compound & space group & system & method & remark & E_surf [J m⁻²] \\
\hline
TiRu3Al2 & P-3m1 & (11-20) surface, 8.5 Å film & r2SCAN meta-GGA & - & 2.52 \\
Ta2CN & P3m1 & (11-20) surface, 9.7 Å film & DFT-LDA & doubtful: it includes the strain energy of another functional's geometry & 1.99 \\
PdNi3 intermetallic & #166 & (10-10) surface plane, 5.2 Å thick film & SOGGA & doubtful: it includes the strain energy of another functional's geometry & 2.39 \\
magnesium hafnium nitride MgHf3N & #63 & (1 1 0) surface plane, 12.5 Å thick film & HSE12s & doubtful: it includes the strain energy of another functional's geometry & 2.22 \\
Rb2GeClBr3 (1 0 0) & #71 & 10.3 Å thick film & HSE06 hybrid DFT & - & 0.09 \\
titanium indium nitride Ti3InN & #12 & (1 0 0) surface plane, 8.9 Å thick film & r²SCAN+SOC & - & 1.68 \\
strontium palladium silicide SrPdSi3 & #107 & (1 0 0) surface plane, 4.3 Å thick film & r²SCAN+SOC & doubtful: it includes the strain energy of another functional's geometry & 0.94 \\
LaGa3Al intermetallic & #107 & (1 0 0) surface plane, 9.0 Å thick film & r2SCAN meta-GGA & - & 0.70 \\
Co4Pd3 intermetallic & #71 & (1 0 0) surface plane, 3.9 Å thick film & PET-OMat-S (machine-learned potential) & - & 1.89 \\
ScPtNiSn intermetallic & #216 & (1 1 0) surface plane, 9.0 Å thick film & r²SCAN+rVV10 & - & 1.41 \\
Rh4PdAl5 intermetallic & #123 & (1 1 0) surface plane, 4.2 Å thick film & r2SCAN meta-GGA & - & 2.01 \\
L10 TaIr (1 1 0) & - & 4.0 Å thick film & r2SCAN meta-GGA & - & 3.03 \\